DFT results

GLLB-SC gives Sn3Ge3N8 (R-3m) (remark: doubtful) a directional harmonic mean hole mass ⟨1/mh*⟩⁻¹ of 1.218 m_e. DFT (r2SCAN) predicts that In2AlGaS6 (P1) (remark: doubtful) has a directional harmonic mean hole mass ⟨1/mh*⟩⁻¹ of 1.024 m_e.